compound  space group  case  theory  remark  surface energy [J/m^2]
ScMoO2  R-3m  (10-10) surface, 4.4 Å film  LDA  doubtful: it includes the strain energy of another functional's geometry  1.44